Compound	Space group	System	Method	Result	experiment
rhombohedral ordered In0.5GaAl0.5O3	No. 148	at 2.5 GPa	HSEsol	theoretical smallest direct gap 4.618 eV	-
rhombohedral BeCdZn2S4	No. 160	-	DFT (PBEsol)	theoretical smallest direct gap 1.708 eV	-
Ni3PdZn4As4	P-43m	-	DFT (PBEsol)	density of states within about 0.4 eV of the Fermi level 0.351 states/eV per atom; shear modulus (Hill average) 30.54 GPa; Young's modulus (Hill average) 84.72 GPa; highest zone-centre vibration of the computed cell 237.7 cm⁻¹; energy of mixing from NiZnAs and PdZnAs in the F-43m structure 0.480 meV/atom; Poisson's ratio (Hill average) 0.387	-
monoclinic ordered Na0.5Li1.5BeTeS	No. 8	-	optPBE-vdW	mean electron effective mass 0.48 m_e	-
RuAu	P4/nmm	-	HSE06 hybrid DFT	lowest optical phonon at the zone centre (negative if imaginary) 61.54 cm⁻¹	-
rhombohedral KIrS2	No. 160	uniaxial strain ∥ [0001]: +3%, transverse dimensions constant	evGW@r²SCAN	theoretical band gap 2.26 eV	-
orthorhombic Ag2SiSTe2	No. 36	-	DFT (PBEsol)	formation energy -0.11 eV/atom	-
orthorhombic TaW2MoSi8	No. 65	-	DFT (PBEsol)	formation energy -0.50 eV/atom	-
rhombohedral SrNiLiGa	No. 160	-	DFT-LDA	density of states within about 0.2 eV of the Fermi level 0.676 states/eV per atom; mean Fermi velocity 3.916 10⁵ m/s	-
trigonal HfPt4Se9Te	No. 156	biaxial ε∥ = +2.4%, (0001) plane	r²SCAN+rVV10+SOC	density of states within about 0.4 eV of the Fermi level 0.258 states/eV per atom; energy relative to the unstrained cell 12.91 meV/atom; mean in-plane stress, positive in tension 3.793 GPa	-
tetragonal Zr2PdPtCu2In2	No. 115	-	DFT (PBEsol)	formation energy -0.56 eV/atom	-
gamma-indium monoselenide	-	-	r²SCAN+D3(BJ)	lowest optical phonon at the zone centre (negative if imaginary) 40.55 cm⁻¹; mean lattice thermal conductivity at 300 K 8.717 W/(m K); lattice thermal conductivity across the c axis at 300 K 12.31 W/(m K); lattice thermal conductivity along the c axis at 300 K 1.534 W/(m K); mean lattice thermal conductivity at 300 K with a single isotope of each element 8.899 W/(m K)	thermal conductivity 10.42 W/(m K) (γ, in the basal plane), thermal conductivity 0.76 W/(m K) (γ, along c)